Task: estimate the PBEsol at r2SCAN's lattice result for a complex of substitutional In on the Ga site and substitutional Li on the Ga site (InGa–LiGa) in GaN (charge -2, Cs symmetry, local vibrational mode: the 3rd highest of 9, mostly of atoms other than the defect's Li) (remark: may lie within the host's longitudinal optical band).
Answer: ω_harm 726 cm⁻¹

Q: What does r2SCAN+rVV10 give for the reaction AlCl3 → AlCl2* + Cl* (dissociative adsorption) on Cu(111) clean surface (0.88 nm² cell) (remark: this method missed its lab check on barriers; the saddle covers only part of the step)?
A: The barrier height referenced to the adsorbed state is 0.18 eV, the transition-state energy relative to the separated reactants is -1.44 eV and the reverse reaction barrier is 0.11 eV.

Task: estimate the transition-state theory on PBEsol with r2SCAN+rVV10's prefactor result for a single Ni atom adsorbed on monolayer 1T-HfSe2 (remark: the same calculation in r2SCAN+rVV10 missed its lab check on barriers).
Answer: hopping rate per path in the easiest direction at 25 °C 1.1e-05 s⁻¹, hopping rate per path in the easiest direction at 100 °C 0.037 s⁻¹, hopping rate per path in the easiest direction at 250 °C 380 s⁻¹ and hopping rate per path in the easiest direction at 400 °C 63000 s⁻¹

Task: estimate the r²SCAN result for an In atom (bonded to 6 O; 2.99 Å from the defect) at an O vacancy holding one H (charge -1; as H on metal; the missing O was bonded to 4 In; nearest metals In at 1.7 Å, In at 2.4 Å, In at 2.4 Å, In at 2.8 Å and Zn at 3.4 Å) in non-crystalline In-Zn oxide of metal composition In:Zn = 5:1 (remark: such values missed their lab check, which had only other elements; a learned potential made the glass; metals trap two of the electrons, and in HSE06 such forms are almost never as stable as charge +1).
Answer: C_Q(¹¹⁵In) 169 MHz and asymmetry parameter η of the electric field gradient tensor 0.66